1. Ba6Mg2In (Fmmm), (100) surface, 6.1 Å film: r²SCAN work function Φ 2.42 eV
2. orthorhombic Si$_6$TaV$_2$ (C222, No. 21), (001) slab, 6.4-Å-thick slab: GGA-PBEsol work function Φ 4.33 eV
3. orthorhombic Cr$_4$N (Fdd2, No. 43), (010) slab, 9.2-Å-thick slab: HSE work function Φ 3.66 eV
4. Pt$_2$SrZr, (110) thin film, ≈10-Å-thick layer with the outermost Sr substituted by La, indices in the ordered crystal's lattice basis: TASK work function Φ 2.51 eV
5. tetragonal AgHf$_2$Pd$_3$ (P4mm, No. 99), (110) slab, 4.8-Å-thick slab: HSE (remark: doubtful) work function Φ 4.02 eV
6. Mn2Co2SiGe (P-6m2), (11-20) surface, 6.0 Å film: r²SCAN (remark: doubtful) work function Φ 4.73 eV
7. orthorhombic AgBiIn (Immm, No. 71), (100) slab, 4.2-Å-thick slab: HSE03 work function Φ 4.55 eV
8. cubic InMgRhZr (F$\bar{4}$3m, No. 216), (110) slab, 11.6-Å-thick slab: r2SCAN+SOC work function Φ 3.86 eV
9. tetragonal NbO$_4$W (I4$_1$md, No. 109), (110) slab, 7.3-Å-thick slab: r²SCAN work function Φ 4.86 eV
10. tetragonal Ta$_5$Ti$_2$ (I4/mmm, No. 139), (100) slab, 6.5-Å-thick slab: r²SCAN (remark: doubtful: the cells may differ in a second way, such as a distortion that only some of them made, so their differences needn't come from the stated change) work function Φ 3.77 eV
11. AgIn$_5$, (010) thin film, t ≈ 13 Å, outermost In atoms replaced with Pb: r²SCAN work function Φ 3.65 eV
12. LaCrAs2 (R-3m), (11-20) surface, 4.0 Å film: GAM work function Φ 3.50 eV
13. tetragonal In$_3$Te (P4/mmm, No. 123), (110) slab, 11.1-Å-thick slab: r²SCAN work function Φ 4.11 eV
14. orthorhombic CoTi (Cmcm, No. 63), (001) slab, 6.0-Å-thick slab: r2SCAN+rVV10 work function Φ 4.43 eV
15. HfPt$_4$S$_2$Se$_8$, Br replacing Se (site 6 of 8) in a sheet, 1-in-16 replacement: rev-vdW-DF2 work function Φ 4.85 eV
16. tetragonal Ag$_3$MnSe$_4$ (I$\bar{4}$2m, No. 121), (100) slab, 11.7-Å-thick slab: r2SCAN+rVV10 work function Φ 5.79 eV
17. rhombohedral Ag$_4$Se$_5$Sn$_2$ (R$\bar{3}$m, No. 166), (10$\bar{1}$1) slab, 3.6-Å-thick slab: HISS work function Φ 5.95 eV
18. trigonal AuBi$_2$Cu$_3$Sn$_2$ (P3m1, No. 156), (11$\bar{2}$0) slab, 10.7-Å-thick slab: GGA-PBEsol work function Φ 4.38 eV
19. tetragonal CaCu$_4$Ni$_2$ (I4/mmm, No. 139), (101) slab, 11.3-Å-thick slab: HSE12 work function Φ 4.32 eV
20. BaPdRhSb$_2$, (100) thin film, with a thickness of about 9 Å, orientation given in the ordered crystal's own axes: mBEEF work function Φ 3.97 eV
21. orthorhombic Ag$_3$In (Pmmn, No. 59), (100) slab, 9.4-Å-thick slab: DFT-LDA work function Φ 4.78 eV
22. tetragonal MoNTi (I4$_1$md, No. 109), (110) slab, 5.9-Å-thick slab: WC work function Φ 3.15 eV
23. hexagonal Ag$_3$In$_3$Zn (P6$_3$/mmc, No. 194), (0001) slab, 6.7-Å-thick slab: HSE work function Φ 4.10 eV
24. orthorhombic Co$_2$NiRb$_2$S$_4$ (Fmmm, No. 69), (110) slab, 7.3-Å-thick slab: GGA-PBEsol work function Φ 3.69 eV